Simulation summary

| compound | space group | system | method | remark | highest-frequency Γ mode without LO–TO splitting [1/cm] |
|---|---|---|---|---|---|
| Pd2Al | Cmc21 | - | PET-MAD-S 1.6 (machine-learned potential) | without LO-TO splitting | 330 |
| BaMgC4 | Cmmm | same cell size and shape as CaMgC4 | r²SCAN | without LO-TO splitting | 2100 |